First-principles data

ordered HfSTe₀.₅Se₀.₅ (space group P-1) | PBE+D3(BJ) (remark: doubtful: it relaxed to a cell whose proportions differ from the given one's by over 8%) | energy of mixing from HfSSe and HfSTe in the C2/m structure 5.458 meV/atom